Calculated properties

Within r2SCAN, Cu2GeO3 [No. 9] is found to have a mean phonon frequency (Cu) of 128 cm-1, a mean phonon frequency (Ge) of 274 cm-1 and a mean phonon frequency (O) of 451 cm-1.

1T-platinum diselenide [No. 164] was studied in r2SCAN+rVV10, where its mean phonon frequency equals 166 cm-1, its Debye temperature of the mean phonon frequency equals 319 K, its widest phonon gap equals 0 cm-1, its zero point energy equals 30.9 meV/atom and its isochoric specific heat at 298 K equals 0.200 J/(g K).

Sr2ScMoO6 [P21/c] was studied in r2SCAN+U, where its mean phonon frequency (Sr) equals 125 cm-1, its mean phonon frequency (Sc) equals 297 cm-1, its mean phonon frequency (Mo) equals 262 cm-1 and its mean phonon frequency (O) equals 390 cm-1.

Within r2SCAN, YbCu2 [Imma] is found to have a mean phonon frequency (Yb) of 86 cm-1 and a mean phonon frequency (Cu) of 136 cm-1.

Within r2SCAN+U, V2Co2MgO8 [No. 12] is found to have a mean phonon frequency (Mg) of 306 cm-1, a mean phonon frequency (Co) of 200 cm-1, a mean phonon frequency (V) of 409 cm-1 and a mean phonon frequency (O) of 449 cm-1.

ZrPdKF7 [No. 52] was studied in r2SCAN, where its mean phonon frequency (K) equals 110 cm-1, its mean phonon frequency (Pd) equals 163 cm-1, its mean phonon frequency (Zr) equals 243 cm-1 and its mean phonon frequency (F) equals 284 cm-1.

Within r2SCAN+U, FeMnF5 [No. 15] is found to have a mean phonon frequency (Mn) of 192 cm-1, a mean phonon frequency (Fe) of 282 cm-1 and a mean phonon frequency (F) of 272 cm-1.

Within r2SCAN+rVV10, GaFe2AgTe4 [No. 121] is found to have a mean phonon frequency (Ag) of 86 cm-1, a mean phonon frequency (Fe) of 166 cm-1, a mean phonon frequency (Ga) of 161 cm-1 and a mean phonon frequency (Te) of 110 cm-1.

Within r2SCAN+rVV10, ordered PtSe1.5S0.5 [No. 164] is found to have a mean phonon frequency (Pt) of 146 cm-1, a mean phonon frequency (Se) of 178 cm-1 and a mean phonon frequency (S) of 295 cm-1.

RhTi2 [No. 139] was studied in r2SCAN, where its mean phonon frequency (Ti) equals 244 cm-1 and its mean phonon frequency (Rh) equals 151 cm-1.

half-Heusler PtScSb was studied in r2SCAN, where its mean phonon frequency (Sc) equals 227 cm-1, its mean phonon frequency (Pt) equals 104 cm-1 and its mean phonon frequency (Sb) equals 145 cm-1.

In6Ba11O3 [No. 140] was studied in r2SCAN, where its mean phonon frequency (Ba) equals 71 cm-1, its mean phonon frequency (In) equals 77 cm-1 and its mean phonon frequency (O) equals 207 cm-1.